Calculated properties

compound & method & ΔE_ZPE,ads [eV] & Bader net charge Q_ads [e] & Δφ on adsorption at 1.2 nm² per adsorbate [eV] & maximum harmonic vibrational wavenumber of the adsorbate [1/cm] \\
\hline
atomic F adsorbed on Mo(111) & rev-vdW-DF2 & 0.04 & -0.65 & 0.35 & 548 \\